{"formula": "CrC3O6", "sg": "#15", "xc": "r2SCAN+U+rVV10", "net moment [μB/atom]": 0.00}
{"formula": "W2RuSi3", "sg": "#19", "xc": "DFT-r2SCAN", "net moment [μB/atom]": 0.00}
{"formula": "Zr(CO3)2 (zirconium(IV) carbonate)", "sg": "#14", "xc": "r2SCAN+rVV10", "net moment [μB/atom]": 0.00}
{"formula": "ErMn3B2", "sg": "#191", "xc": "DFT-r2SCAN", "remark": "4f moments left out", "net moment [μB/atom]": 1.11}